When (CH3)3CN-covered Al-terminated Al3Ta(110) (periodic surface cell of 1.4 square nanometres) is calculated with rev-vdW-DF2 (remark: not checked against measurements), the mean energy of formation per adspecies at a surface density of 0.7 nm⁻², relative to CH4(g), NH3(g) and H2(g) is 1.54 eV, the mean energy of formation per adspecies at a surface density of 1.4 nm⁻², relative to CH4(g), NH3(g) and H2(g) is 1.50 eV, the mean energy of formation per adspecies at a surface density of 2.2 nm⁻², relative to CH4(g), NH3(g) and H2(g) is 1.67 eV, the mean energy of formation per adspecies at a surface density of 2.9 nm⁻², relative to CH4(g), NH3(g) and H2(g) is 1.76 eV, the mean energy of formation per adspecies at a surface density of 3.6 nm⁻², relative to CH4(g), NH3(g) and H2(g) is 2.02 eV and the mean energy of formation per adspecies at a surface density of 4.3 nm⁻², relative to CH4(g), NH3(g) and H2(g) is 2.28 eV.
When Ta adlayer on the Si-terminated TaSi2(10-12) surface (periodic surface cell of 1.53 square nanometres) is calculated with RPBE//rev-vdW-DF2 (remark: not checked against measurements; lies above a mixture of thinner and denser layers in rev-vdW-DF2), the integral formation energy per adsorbate at 2.0 nm⁻², Ta(s) reference is 0.62 eV.